Calculated properties

| Compound | Case | Method | Remark | Minimum Nb-Rh distance from the solute [Å] | Bader charge of the Nb solute [e] | on-site moment of the Nb solute by Hirshfeld population analysis [μB] | Nb solute Voronoi volume [Å3] |
|---|---|---|---|---|---|---|---|
| Nb at the coincidence interface of Rh(111) with Ta-terminated WC-type TaN(0001) | most stable site, one solute atom per 1.00 nm², matched at 16:13 surface cells, rotated by 13.9°, TaN strained by 1.5% and 1.5% | r2SCAN | an idealized interface, with no sites tried inside the TaN | 2.66 | 1.49 | 0.00 | 13.9 |